Computed values

When monoclinic K2Re3S6 [C2/c] is calculated with r2SCAN, the effective mass of conduction electrons along a direction inclined 2° to the reciprocal lattice vector a* is 1.3 m_0, the electron effective mass m_e* at 2° from c is 1.9 m_0 and the effective electron mass in the b direction is 4.7 m_0.
When triclinic C15H11MnN12 [P-1] is calculated with r2SCAN+rVV10, the 1s-projected electron count per H site in the occupied bands is 0.6 and the barycentre of the filled part of the H 1s band referenced to the valence band edge E_v is -6.81 eV.
When monoclinic Y4PtSeS2 [P2/m] is calculated with r2SCAN, the orbital-resolved DOS at E_F for Y 4d (eV⁻¹ per Y atom) is 0.74, the orbital-resolved DOS at E_F for Pt 5d (eV⁻¹ per Pt atom) is 0.11, the orbital-resolved DOS at E_F for Se 4p (eV⁻¹ per Se atom) is 0.067 and the orbital-resolved DOS at E_F for S 3p (eV⁻¹ per S atom) is 0.078.
When trigonal CaLaPt2As2 [P-3m1] is calculated with r2SCAN, the heat of formation is -1.31 eV per atom.
We ran r2SCAN on Y3Ga2Ge3 [I4cm] and found that its calculated band gap is 0.00 eV.
When Pb2CoNpO8 [Cmmm] is calculated with r2SCAN+U, the mean atomic volume is 13.5 Å³ per atom.
We ran r2SCAN on NbCrCo [Amm2] and found that its average atomic basin volume of niobium from Bader analysis is 14.6 Å³, its average atomic basin volume of chromium from Bader analysis is 12.2 Å³ and its average atomic basin volume of cobalt from Bader analysis is 13.3 Å³.
When TaCoIr [P63/mmc] is calculated with r2SCAN, the product of resistivity and electron mean free path along the least favourable axis is 24.0 ×10⁻¹⁶ Ω m².
We ran r2SCAN shifted to the HSE06 gap on rhombohedral Na3Rh3PuS8 [R-3m] and found that its refractive index at 589 nm (E ⊥ c) is 3.54 and its refractive index along the c axis at 589 nm is 2.88.
We ran r2SCAN on tetragonal Rh5Cu2SiB2 [P4/mbm] and found that its average atomic basin volume of rhodium from Bader analysis is 14.7 Å³, its average atomic basin volume of copper from Bader analysis is 11.0 Å³, its average atomic basin volume of silicon from Bader analysis is 9.7 Å³ and its average atomic basin volume of boron from Bader analysis is 6.5 Å³.
We ran r2SCAN on monoclinic YSc2Mg8 [C2/m] and found that its volume-normalized absorption cross section of a small nanosphere in water (400–700 nm) is 20 μm²/μm³ and its volume-normalized absorption cross section of a small nanosphere in water (700–1350 nm) is 4.3 μm²/μm³.
We ran r2SCAN on tetragonal SrRh2GaSn [P4/nmm] and found that its main component V_zz of the EFG tensor at Sr is -1.44 ×10²¹ V/m², its Sr-site field-gradient asymmetry parameter is 0.00, its Sr NQCC (absolute value) is 10.6 MHz, its highest ν_NQR(Sr) is 1.77 MHz, its main component V_zz of the EFG tensor at Ga is 4.11 ×10²¹ V/m² and its Ga-site field-gradient asymmetry parameter is 0.00.
When hexagonal Ti6AlGe [P-6m2] is calculated with r2SCAN, the shortest Ti–Ti bond length is 2.77 Å, the shortest Ti–Ge bond length is 2.80 Å and the shortest Ti–Al bond length is 2.81 Å.
We ran r2SCAN on orthorhombic Y2AuSn [Amm2] and found that its volume-normalized absorption cross section of a small nanosphere in water (400–700 nm) is 21 μm²/μm³ and its volume-normalized absorption cross section of a small nanosphere in water (700–1350 nm) is 6.0 μm²/μm³.
We ran r2SCAN on cubic ScNi4Al [F-43m] and found that its reflectance (λ = 450 nm) is 50 %, its reflectance (λ = 550 nm) is 51 %, its reflectance (λ = 633 nm) is 57 % and its reflectance (λ = 650 nm) is 59 %.
When tetragonal CaGa2Al6 [P4/mmm] is calculated with r2SCAN, the shortest Ga–Ga bond length is 2.48 Å, the shortest Ga–Al bond length is 2.61 Å, the shortest Al–Al bond length is 2.84 Å and the shortest Ca–Ga bond length is 3.15 Å.